Calculated properties

## BSb (P-6m2)
rev-vdW-DF2 results
bulk modulus: 48 GPa

## CuKH2O2 (Pm)
SevenNet-0 (machine-learned potential) results
bulk modulus: 22 GPa